{"formula": "LaTe3", "case": "sheet", "xc": "GGA-PBEsol", "work function Φ [eV]": 5.5}
{"formula": "PtGe4", "sg": "P4/nbm", "case": "(001) surface plane, 9.7 Å film", "xc": "rev-vdW-DF2", "work function Φ [eV]": 4.7}
{"formula": "In2SbBi", "sg": "P21/m", "case": "(010) surface, 7.2 Å film", "xc": "GGA-PBEsol", "work function Φ [eV]": 4.1}
{"formula": "NbTaCTe", "sg": "Imm2", "case": "(100) surface plane, 8.0 Å film", "xc": "vdW-DF-cx", "work function Φ [eV]": 4.2}
{"formula": "SiC", "sg": "P63/mmc", "case": "(10-10) surface plane, 4.9 Å film", "xc": "DFT-LDA", "work function Φ [eV]": 5.9, "measured": "SiC (phase not stated): work function = 4.4 eV"}
{"formula": "RuVO4", "sg": "Cmmm", "case": "(100) surface, 13.0 Å film", "xc": "GGA-PBEsol", "work function Φ [eV]": 5.3}
{"formula": "PtNiGeSi", "sg": "Pmn21", "case": "(100) surface plane, 3.6 Å film", "xc": "GGA-PBE", "work function Φ [eV]": 4.8}
{"formula": "NbS2", "sg": "R-3m", "case": "nanosheet, 2 layers", "xc": "PBE+D3(BJ)", "work function Φ [eV]": 5.4}
{"formula": "fluorite-type LaH2", "case": "(110) surface plane, 7.9 Å film", "xc": "GGA-PBEsol", "work function Φ [eV]": 1.9}
{"formula": "TiHfN2", "sg": "C2/m", "case": "(010) surface plane, 9.3 Å film", "xc": "r2SCAN meta-GGA", "work function Φ [eV]": 2.8}
{"formula": "YNi2Si2", "sg": "I4/mmm", "case": "(100) surface, 3.9 Å film", "xc": "GGA-PBEsol", "work function Φ [eV]": 4.3}
{"formula": "Nb2VN3", "sg": "Pmn21", "case": "(100) surface, 5.8 Å film", "xc": "GGA-PBE", "work function Φ [eV]": 3.9}
{"formula": "Li4SrN2", "sg": "I41/amd", "case": "(110) surface, 6.7 Å film", "xc": "SCAN", "work function Φ [eV]": 3.1}
{"formula": "In", "sg": "Im-3m", "case": "(001) surface, 5.7 Å film", "xc": "revPBE", "work function Φ [eV]": 3.9, "measured": "In (tetragonal, In type, I4/mmm): work function = 4.08 eV"}
{"formula": "AlInScN3", "sg": "P3m1", "case": "(11-20) surface plane, 4.7 Å film", "xc": "GGA-PBE", "work function Φ [eV]": 4.1}
{"formula": "VN", "sg": "F-43m", "case": "(110) surface plane, 10.8 Å film", "xc": "GGA-PBEsol", "work function Φ [eV]": 4.5, "measured": "VN (Fm-3m): work function = 3.56 eV"}